Simulation summary

Q: What does r2SCAN+U give for monoclinic CrO(PO4) (#9)?
A: The formation energy per atom is -2.08 eV per atom.

Task: estimate the DFT-r2SCAN result for monoclinic Bi4ZnO9 (#13).
Answer: density-of-states mass of conduction electrons 2.2 m_0, effective density of states in the conduction band at 300 K 8.4e+19 cm^-3, energy difference between the first and second conduction bands 0.31 eV, effective mass (holes) 4.7 m_0, hole DOS effective mass 9.8 m_0 and effective density of states for holes at T = 300 K 7.7e+20 cm^-3

Q: What does DFT-r2SCAN give for ZrZn2Ge (P4/mmm)?
A: The bulk modulus B is 112 GPa.

Q: What does r2SCAN+rVV10 give for hexagonal YAuS2 (#194)?
A: The computed lowest direct bandgap including spin-orbit interaction is 2.03 eV.

Task: estimate the r2SCAN with spin–orbit coupling result for monoclinic Tl4CeS4 (#12).
Answer: valence-band spin splitting 0.00 meV, α (VB spin splitting) 0.00 eV Å, spin-splitting energy ΔE (CB) 0.00 meV and k-linear conduction-band spin-splitting coefficient 0.00 eV Å

Q: What does r2SCAN+rVV10 shifted to the HSE06 gap give for trigonal K3At2Cl (#164)?
A: The refractive index perpendicular to the c axis at 589 nm is 1.80 and the real part of the refractive index for E ∥ c at 589 nm is 1.81.

Task: estimate the DFT-r2SCAN result for (ClF2)(BF4) (P21/c).
Answer: bandgap (r2SCAN, SOC not included) 4.02 eV

Task: estimate the DFT-r2SCAN result for tetragonal CaMg8Pd4 (#139).
Answer: DOS at the Fermi level 0.39 per eV per atom

Task: estimate the DFT-r2SCAN result for monoclinic CaMg3Pt (#11).
Answer: DOS at the Fermi level 0.44 per eV per atom

Task: estimate the r2SCAN+rVV10 result for monoclinic KAgSrCl4 (#11).
Answer: valence-band separation E_v1 − E_v2 0.00 eV

Task: estimate the DFT-r2SCAN result for orthorhombic VCrB2 (#38).
Answer: wavelength of the reflectance dip 460 nm and reflectivity at the bottom of the spectral dip 44 %

Task: estimate the DFT-r2SCAN result for triclinic La20Cu9O40 (#2).
Answer: net spin moment 0.00 μ_B/atom